Task: estimate the ωB97X-D3(BJ) result for the gas-phase ligand exchange B(CH3)3 + SiH2Cl2 → BCl(CH3)2 + SiH2ClCH3.
Answer: B-C distance (reacting bond in the first reactant) 1.58 Å, B-C Mayer bond order (reacting bond in the first reactant) 1.19, Hirshfeld charge on the B in the first reactant 0.20 e, Si-Cl distance (reacting bond in the second reactant) 2.04 Å, Si-Cl Mayer bond order (reacting bond in the second reactant) 1.18 and Hirshfeld charge on the Si in the second reactant 0.35 e

Q: What does ωB97M-V//ωB97X-D3(BJ) give for the gas-phase reaction C6H5NH2 + Si(OH)(OSiH3)3 → H2O + Si(OSiH3)3(NHC6H5) (second reactant: a molecular model of a lone silanol; surface modeled: silica) (remark: not checked against measurements)?
A: The activation enthalpy at 298 K (from separated reactants, singlet path) is 107.3 kJ/mol.

Q: What does HSE06-D3(BJ) on r²SCAN+rVV10 geometries give for a bilayer of H-WSTe (S-W-Te from the bottom) on MoSe2 in AbA AbA stacking (sites lettered from the bottom, anions in capitals, strained to a common lattice) (remark: not checked against measurements; sensitive to the layer spacing, which this method didn't relax)?
A: The energy relative to AbA BcB stacking is 146.87 meV per unit cell.

Task: estimate the a mean-field microkinetic model on rev-vdW-DF2 (worse than guessing on published processes) result for thermal ALD of Al3Ti on Al-terminated Al3Ti(110) from Ti(CH3)2Cp2, then AlH3(N(CH3)3) (doses: 10 Pa for 2 s then 100 Pa for 10 s, with 5 s purges) (remark: this model missed its lab check; the model has no sink for the precursor's carbon, so any that stays limits growth; the cycles deposit an excess of the co-reactant's metal; the co-reactant alone keeps depositing its own metal).
Answer: net Al growth per cycle (200 °C) 1.3e+07 atoms/nm², net Ti growth per cycle (200 °C) 0.00 atoms/nm², net Al growth per cycle (300 °C) 1.2e+07 atoms/nm² and net Ti growth per cycle (300 °C) 0.00 atoms/nm²

Task: estimate the RPBE result for 1 ML pseudomorphic Ag/Ru(0001) (remark: the added element's arrangement is assumed).
Answer: work function 4.40 eV

Task: estimate the r²SCAN+SOC + Boltzmann transport with a constant mean free path result for YRhGa (space group Pnma) (r²SCAN meta-GGA geometry, axes labelled c, a, b from longest to shortest) (remark: the same calculation in r2SCAN missed its lab check; so anisotropic that a polycrystal's value can lie far from the mean).
Answer: ordinary weak-field Hall coefficient at 295 K (negative if electron-like) (field along a) 5.10 ×10⁻¹⁰ m³/C, ordinary weak-field Hall coefficient at 295 K (negative if electron-like) (field along b) -9.75 ×10⁻¹⁰ m³/C, ordinary weak-field Hall coefficient at 295 K (negative if electron-like) (field along c) 3.23 ×10⁻¹⁰ m³/C and ordinary weak-field Hall coefficient at 295 K (negative if electron-like) (averaged over directions) -0.475 ×10⁻¹⁰ m³/C

Task: estimate the scalar-relativistic r²SCAN result for an isolated pair of neutral P and Re atoms (lowest electronic state found, positive if the Re end is positive).
Answer: dipole moment (0.6 Å apart) -1.51 D, dipole moment (0.7 Å apart) 0.19 D, dipole moment (0.8 Å apart) 0.67 D, dipole moment (0.9 Å apart) 0.55 D, dipole moment (1 Å apart) 1.36 D and dipole moment (1.1 Å apart) 1.47 D

Q: What does r²SCAN+rVV10//rev-vdW-DF2 give for Rh(CH2CHCH2)2(CH2CHCH)(ads) → Rh(CH2CHCH2)2(ads) + CH2CHCH(ads) on RhSi(011) with Si termination, MnP structure type, axes b < a < c (remark: this method puts whole depositions too far uphill)?
A: The reaction energy (each species adsorbed separately) is -0.81 eV.

Task: estimate the r²SCAN ΔSCF on r²SCAN+rVV10 geometries result for a surface N atom (bonded to 3 Al, and to In of the adsorbate; level with the adsorbate-free surface's top heavy atom; one of 2 alike) beside intact adsorbed InMe3 on clean AlN(10-10) surface (θ = 1.08 nm⁻²) (remark: its lab check passed, but had no case like this; partly dissociated, with a bond stretched by over 18%; at best metastable, as a reacted form is lower).
Answer: core-level N 1s binding energy (from the vacuum level of the adsorbate-free surface, calibrated to one measured line) 401.19 eV, core-level N 1s binding-energy shift (relative to the substrate's own line) 0.08 eV, initial-state part of the N 1s shift (relative to the substrate's own line) 0.31 eV and final-state (screening) part of the N 1s shift (relative to the substrate's own line) -0.23 eV

Q: What does scalar-relativistic r²SCAN give for an isolated pair of neutral Zn and Pd atoms (lowest electronic state found)?
A: The highest occupied orbital energy (2.2 Å apart) is -4.70 eV.

Task: estimate the r²SCAN-D4//ωB97X-D3(BJ) result for gaseous ZrI3 (name: zirconium triiodide) (remark: not checked against measurements).
Answer: adiabatic ionization energy 7.34 eV

Q: What does DFT-r2SCAN give for an O atom (bonded to 2 Ga and 1 Zn at 1.85 to 2.02 Å) in low-density amorphous structure of InGaZnO4 at 5.53 grams per cubic centimetre (no defects, quench #2) (remark: such values missed their lab check; a learned potential made the glass; the sign means little, as η is near 1)?
A: The quadrupole coupling C_Q of ¹⁷O is 5.48 MHz and the field-gradient asymmetry η is 0.94.